Computed values

According to LC-ωPBE-D3(BJ)/SMD//B3LYP-D4, the aqueous cleavage of the B-F bond of [B(OH)F2-F]⁻ by water (helped by HF) (3 further explicit waters, etchant at 1 mol/L, dissociative path) (remark: this method missed its lab check; rough, as its top isn't a saddle) has a Gibbs energy barrier at 25 °C (largest rise from the reactants or any minimum reached first) of 91.4 kJ/mol and a log10 of the Eyring rate per bond in s⁻¹ (25 °C, 1 mol/L of etchant) of -3.2.

According to LC-ωPBE-D3(BJ)/SMD//B3LYP-D4, aqueous-phase oxidative attack of H₂O₂ on the Ge–Ge bond of a Ge(GeH₃)F₂-GeH₃ cluster representing germanium (3 further explicit waters, etchant at 1 mol/L, multistep oxidation) (remark: this method missed its lab check; ωB97M-V's barriers for Ge and SiGe are far above those from measured etch rates) has a Gibbs energy barrier at 25 °C (largest rise from the reactants or any minimum reached first) of 140.5 kJ/mol and a log10 of the Eyring rate per bond in s⁻¹ (25 °C, 1 mol/L of etchant) of -11.8.

According to PBE0-D3(BJ)/SMD//B3LYP-D4, Si-N bond breaking by acid hydrolysis (H₃O⁺ in water, Si3N4 cluster model Si(NHSiH₃)(NH₂)₂-NH₂) (3 further explicit waters, etchant at 1 mol/L, associative path) (remark: this method missed its lab check; ωB97M-V's Si-N barriers are far below those from measured etch rates) has a Gibbs energy barrier at 25 °C (largest rise from the reactants or any minimum reached first) of 27.1 kJ/mol and a log10 of the Eyring rate per bond in s⁻¹ (25 °C, 1 mol/L of etchant) of 8.1.

At the ωB97M-V/SMD//B3LYP-D4 level, the aqueous cleavage of the In-O bond of In(OH)2(H2O)-OIn(OH)2(H2O) (a cluster model of In2O3) by OH⁻ (3 further explicit waters, etchant at 1 mol/L, hydrolysis) (remark: this method missed its lab check; the metal has fewer neighbors than in many solids, so may react far more easily than its film; the metal may hold too few waters; ωB97M-V's barriers on metals are below measured ones; forms with a further bridge, which can be much lower, were left out) shows a Gibbs energy barrier at 25 °C (largest rise from the reactants or any minimum reached first) of 26.7 kJ/mol and a log10 of the Eyring rate per bond in s⁻¹ (25 °C, 1 mol/L of etchant) of 8.1.

At the ωB97M-V/C-PCM//B3LYP-D4 level, aqueous-phase Zn–O bond scission by HF in the Zn(OH)(H₂O)₂–OZn(OH)(H₂O)₂ cluster model of In-, Ga-, Zn- or Sn-based oxides (IGZO, ITO, etc.) (3 further explicit waters, etchant at 1 mol/L, an alternative to the lowest path found, a path on which the metal first binds the new group) (remark: this method missed its lab check; the metal has fewer neighbors than in many solids, so may react far more easily than its film; the metal may hold too few waters; ωB97M-V's barriers on metals are below measured ones; forms with a further bridge, which can be much lower, were left out) shows a Gibbs energy barrier at 25 °C (largest rise from the reactants or any minimum reached first) of 39.0 kJ/mol.

According to ωB97M-V/SMD//B3LYP-D4, aqueous Ge–Ge bond scission in the Ge model cluster GeH(GeH₃)F–GeH₃ by HF (3 further explicit waters, etchant at 1 mol/L, an alternative to the lowest path found, direct path with no adduct) (remark: this method missed its lab check; ωB97M-V's barriers for Ge and SiGe are far above those from measured etch rates) has a Gibbs energy barrier at 25 °C (largest rise from the reactants or any minimum reached first) of 147.7 kJ/mol.

At the DLPNO-CCSD(T)/CBS//B3LYP-D4 plus ωB97M-V/SMD solvation level, the aqueous cleavage of the Ge-Si bond of GeH3-SiH3 (a cluster model of SiGe) by F⁻ (3 further explicit waters, etchant at 1 mol/L, an alternative to the lowest path found, direct path with no adduct) (remark: this method missed its lab check; ωB97M-V's barriers for Ge and SiGe are far above those from measured etch rates) shows a Gibbs energy barrier at 25 °C (largest rise from the reactants or any minimum reached first) of 190.9 kJ/mol.

According to PBE0-D3(BJ)/SMD//B3LYP-D4, the aqueous cleavage of the Ge-H bond of Ge(GeH3)2F-H (a cluster model of germanium) by F⁻ (3 further explicit waters, etchant at 1 mol/L, associative path) (remark: this method missed its lab check; ωB97M-V's barriers for Ge and SiGe are far above those from measured etch rates) has a Gibbs energy barrier at 25 °C (largest rise from the reactants or any minimum reached first) of 150.8 kJ/mol and a log10 of the Eyring rate per bond in s⁻¹ (25 °C, 1 mol/L of etchant) of -13.6.

According to ωB97M-V/SMD//B3LYP-D4, Si-N bond breaking by acid hydrolysis (H₃O⁺ in water, Si3N4 cluster model Si(NH₂)₂(OH)-NH₂) (3 further explicit waters, etchant at 1 mol/L, an alternative to the lowest path found, associative path) (remark: this method missed its lab check; a structure keeps a stray imaginary mode; ωB97M-V's Si-N barriers are far below those from measured etch rates) has a Gibbs energy barrier at 25 °C (largest rise from the reactants or any minimum reached first) of 33.5 kJ/mol.

At the r²SCAN-D4/SMD//B3LYP-D4 level, the aqueous oxidation of the Ge-Si bond of Ge(OH)3-SiH3 (a cluster model of SiGe) by HO2⁻ (3 further explicit waters, etchant at 1 mol/L, an alternative to the lowest path found, multistep oxidation) (remark: this method missed its lab check; ωB97M-V's barriers for Ge and SiGe are far above those from measured etch rates) shows a Gibbs energy barrier at 25 °C (largest rise from the reactants or any minimum reached first) of 38.3 kJ/mol.

At the ωB97M-V/SMD//B3LYP-D4 level, the Si-H cleavage reaction between F⁻(aq) and the Si(GeH₃)F₂-H cluster model of SiGe (3 further explicit waters, etchant at 1 mol/L, associative path) (remark: this method missed its lab check) shows a Gibbs energy barrier at 25 °C (largest rise from the reactants or any minimum reached first) of 81.1 kJ/mol, a log10 of the Eyring rate per bond in s⁻¹ (25 °C, 1 mol/L of etchant) of -1.4 and a log10 of the second-order Eyring rate constant per bond in L mol⁻¹ s⁻¹ (25 °C, dilute limit) of 0.8.

At the r²SCAN-D4/SMD//B3LYP-D4 level, aqueous-phase Ti–O bond scission via O-attack of NH₂OH on the TiO₂ model cluster Ti(OH)₃-OTi(OH)₃ (3 further explicit waters, etchant at 1 mol/L, direct path with no adduct) (remark: this method missed its lab check; rough, as its top isn't a saddle; a lower path may exist; the metal has fewer neighbors than in many solids, so may react far more easily than its film; the metal may hold too few waters; ωB97M-V's barriers on metals are below measured ones; forms with a further bridge, which can be much lower, were left out) shows a Gibbs energy barrier at 25 °C (largest rise from the reactants or any minimum reached first, even off the path) of 39.6 kJ/mol and a log10 of the Eyring rate per bond in s⁻¹ (25 °C, 1 mol/L of etchant) of 5.8.

At the DLPNO-CCSD(T)/CBS//B3LYP-D4 plus ωB97M-V/SMD solvation level, the aqueous oxidation of the Si-Si bond of SiH3-SiH3 (a cluster model of silicon) by H2O2 with NH3 (3 further explicit waters, etchant at 1 mol/L, its parts already together, an alternative to the lowest path found, multistep oxidation) (remark: this method missed its lab check) shows a Gibbs energy barrier at 25 °C (largest rise from the reactants or any minimum reached first) of 80.9 kJ/mol.

At the LC-ωPBE-D3(BJ)/SMD//B3LYP-D4 level, the splitting of the germanium model compound Ge(GeH₃)F₂-GeH₃ at the Ge-Ge bond by the HF₂⁻ anion in water (3 further explicit waters, etchant at 1 mol/L, an alternative to the lowest path found, associative path) (remark: this method missed its lab check; rough, as a constrained structure stands in for a saddle; ωB97M-V's barriers for Ge and SiGe are far above those from measured etch rates) shows a Gibbs energy barrier at 25 °C (largest rise from the reactants or any minimum reached first) of 157.6 kJ/mol.

According to ωB97M-V/SMD//B3LYP-D4, the aqueous cleavage of the Si-Si bond of SiH2(OH)-SiH2OH (a cluster model of silicon) by HF2⁻ (3 further explicit waters, etchant at 1 mol/L, associative path) (remark: this method missed its lab check) has a Gibbs energy barrier at 25 °C (largest rise from the reactants or any minimum reached first) of 67.6 kJ/mol, a log10 of the Eyring rate per bond in s⁻¹ (25 °C, 1 mol/L of etchant) of 0.9 and a log10 of the second-order Eyring rate constant per bond in L mol⁻¹ s⁻¹ (25 °C, dilute limit) of 0.9.

At the r²SCAN-D4/SMD//B3LYP-D4 level, the reaction in which peracetic acid oxidizes the Si–Ge bond of the SiGe model cluster SiH₂(GeH₃)–GeH₃ in water (3 further explicit waters, etchant at 1 mol/L, one-step oxidation) (remark: this method missed its lab check; ωB97M-V's barriers for Ge and SiGe are far above those from measured etch rates) shows a Gibbs energy barrier at 25 °C (largest rise from the reactants or any minimum reached first) of 76.8 kJ/mol and a log10 of the Eyring rate per bond in s⁻¹ (25 °C, 1 mol/L of etchant) of -0.7.

At the r²SCAN-D4/SMD//B3LYP-D4 level, the Si–O bond-breaking step in the wet etching of SiO₂ (modeled by the Si(OH)₃-OSi(OH)₃ cluster) by aqueous HF with acetic acid (3 further explicit waters, etchant at 1 mol/L, its parts already together, an alternative to the lowest path found, associative path) (remark: this method missed its lab check) shows a Gibbs energy barrier at 25 °C (largest rise from the reactants or any minimum reached first) of 39.0 kJ/mol.

According to r²SCAN-D4/SMD//B3LYP-D4, HCl-mediated Sc–O bond scission in the Sc₂O₃ model cluster Sc(OH)F(H₂O)-OSc(OH)₂(H₂O) in water (3 further explicit waters, etchant at 1 mol/L, its parts already together, an alternative to the lowest path found, a path on which the metal first binds the new group) (remark: this method missed its lab check; the vibrations don't confirm a saddle; the metal has fewer neighbors than in many solids, so may react far more easily than its film; the metal may hold too few waters; ωB97M-V's barriers on metals are below measured ones; forms with a further bridge, which can be much lower, were left out) has a Gibbs energy barrier at 25 °C (largest rise from the reactants or any minimum reached first) of 56.5 kJ/mol.

According to r²SCAN-D4/SMD//B3LYP-D4, the aqueous cleavage of the Si-O bond of Si(OH)2F-OSi(OH)3 (a cluster model of SiO2) by water (helped by acetic acid) (3 further explicit waters, etchant at 1 mol/L, an alternative to the lowest path found, associative path) (remark: this method missed its lab check) has a Gibbs energy barrier at 25 °C (largest rise from the reactants or any minimum reached first) of 62.9 kJ/mol.

According to PBE0-D3(BJ)/SMD//B3LYP-D4, aqueous Ge–Ge bond scission in the Ge model cluster Ge(GeH₃)₃–GeH₃ by HF (3 further explicit waters, etchant at 1 mol/L, direct path with no adduct) (remark: this method missed its lab check; ωB97M-V's barriers for Ge and SiGe are far above those from measured etch rates) has a Gibbs energy barrier at 25 °C (largest rise from the reactants or any minimum reached first) of 182.4 kJ/mol and a log10 of the Eyring rate per bond in s⁻¹ (25 °C, 1 mol/L of etchant) of -19.2.

At the ωB97M-V/SMD//B3LYP-D4 level, Y-O bond breaking by aqueous H₂O₂ in the Y(OH)₂(H₂O)-OSi(OH)₃ cluster model of Y silicate without splitting the etchant's O-O bond (3 further explicit waters, etchant at 1 mol/L, an alternative to the lowest path found, a path on which the metal first binds the new group) (remark: this method missed its lab check; the metal has fewer neighbors than in many solids, so may react far more easily than its film; the metal may hold too few waters; ωB97M-V's barriers on metals are below measured ones; forms with a further bridge, which can be much lower, were left out) shows a Gibbs energy barrier at 25 °C (largest rise from the reactants or any minimum reached first) of 53.8 kJ/mol.

At the PBE0-D3(BJ)/SMD//B3LYP-D4 level, the oxidation of the Ge–H bond in the Ge cluster model Ge(GeH₃)F₂-H by H₂O₂ in aqueous solution (3 further explicit waters, etchant at 1 mol/L, multistep oxidation) (remark: this method missed its lab check; ωB97M-V's barriers for Ge and SiGe are far above those from measured etch rates) shows a Gibbs energy barrier at 25 °C (largest rise from the reactants or any minimum reached first) of 118.5 kJ/mol and a log10 of the Eyring rate per bond in s⁻¹ (25 °C, 1 mol/L of etchant) of -8.0.

At the ωB97M-V/SMD//B3LYP-D4 level, the reaction of the HF₂⁻ ion with GeH₂(SiH₃)-H (a cluster model of SiGe) in water that breaks the Ge-H bond (3 further explicit waters, etchant at 1 mol/L, direct path with no adduct) (remark: this method missed its lab check; ωB97M-V's barriers for Ge and SiGe are far above those from measured etch rates) shows a Gibbs energy barrier at 25 °C (largest rise from the reactants or any minimum reached first) of 129.6 kJ/mol, a log10 of the Eyring rate per bond in s⁻¹ (25 °C, 1 mol/L of etchant) of -9.9 and a log10 of the second-order Eyring rate constant per bond in L mol⁻¹ s⁻¹ (25 °C, dilute limit) of -9.9.

According to LC-ωPBE-D3(BJ)/SMD//B3LYP-D4, the wet-etch step in which aqueous F⁻ breaks the Si-N bond of the SiBN cluster model Si(NH₂)₃-NHBH₂ (3 further explicit waters, etchant at 1 mol/L, associative path) (remark: this method missed its lab check; ωB97M-V's Si-N barriers are far below those from measured etch rates) has a Gibbs energy barrier at 25 °C (largest rise from the reactants or any minimum reached first) of 119.1 kJ/mol and a log10 of the Eyring rate per bond in s⁻¹ (25 °C, 1 mol/L of etchant) of -8.1.